Calculated properties

PET-OMat-S (machine-learned potential) predicts that MgPd$_{5}$AlGa (space group I4mm) has a formation energy per atom of -0.7 eV per atom. LDA predicts that TaMoIrRh (space group Pmmm) has a formation energy per atom of -0.4 eV per atom. SevenNet-l3i5 (machine-learned potential) gives Mg3LaHf2 (space group P4/mmm) a K$_{0}$ of 60 GPa. r²SCAN+D3(BJ) gives TiPtSe$_{2}$Te$_{2}$ (space group P3m1) (-3% uniaxial strain along [1-100]) a lattice constant a of 3.702 Å, a c-axis length of 12.15 Å, a calculated density of 7.416 g/cm3, a mean NN distance of 2.586 Å, a shortest bond length from Ti to its first coordination sphere of 2.535 Å and a largest Ti–ligand distance in the first coordination shell of 2.807 Å.